Simulation summary

NbV2MoSe6 (space group R3); SCAN (remark: doubtful: it includes the strain energy of another functional's geometry); E_form -0.71 eV per atom